Mn3Se2Te (P3m1) by PBE => D(E) averaged from about 0.4 eV below to about 0.4 eV above E_F 0.684 states/eV per atom, spin polarization near the Fermi level 4.45 %, largest local spin magnetic moment μ_spin 3.942 μB
ordered SnS0.875Se0.125 (P2/m) by vdW-DF-cx => volume per atom 25 A^3/atom
YInN2 (P4/mmm) by LAK => calculated smallest direct gap 0.206 eV
ordered Sc0.8Al0.2N (R-3m) by PBE => calculated smallest direct gap 1.302 eV
IrNi3Si4 (Pm) by PBE => D(E) averaged from about 0.2 eV below to about 0.2 eV above E_F 0.274 states/eV per atom
TaTiSi4 (F222) by PBEsol => density ρ 6.693 g/cm^3, mean nearest-neighbour distance 2.536 Å, cell length a 4.778 Å, cell parameter along the b axis 8.248 Å, length of lattice vector c 8.591 Å, mean distance between the tantalum site and the 10 closest atoms 2.684 Å
CdHg2Te3 (C2), under uniaxial strain of -0.75% in the [100] direction by PBEsol => volume per atom 30 A^3/atom
CaSnZr2O6 (P4/mmm) by PBEsol => calculated band gap 2.6 eV
La4N2O3 (Pnnm) by r²SCAN+D3(BJ)-ATM => lowest zone-centre optic mode frequency (negative when imaginary) 26.32 1/cm
ZrTiN2 (P4/mmm) by PET-OMAD-S (machine-learned potential) => volume per atom 11 A^3/atom
TaW2Mo2C5 (P3m1), strained +3% in shear between [0001] and [1-100] by r2SCAN => calculated band gap 0.0 eV
ordered Eu2Ge0.5Si0.5S4 (Pmc2_1) by PBE+U => formation energy per atom -1.7 eV per atom
MnFeNi6 (P4/mmm), +1% biaxial strain in the (001) plane by PBEsol => D(E) averaged from about 0.2 eV below to about 0.2 eV above E_F 0.781 states/eV per atom, spin polarization near the Fermi level -31.17 %, largest local spin magnetic moment μ_spin 3.257 μB, energy difference ΔE with respect to the unstrained lattice 1.753 meV per atom, average in-plane stress (σ_xx + σ_yy)/2 (tensile > 0) 2.622 GPa
V2Al (P4_2/mnm) by PBE => cell length a 9.387 Å, length of lattice vector c 4.754 Å, density ρ 5.108 g/cm^3, mean nearest-neighbour distance 2.477 Å
chromium tribromide, 2D sheet by r2SCAN => largest local spin magnetic moment μ_spin 3.050 μB
CaAl2SnO6 (R32), under 15 GPa pressure by PBE0@PBE => calculated band gap 3.6 eV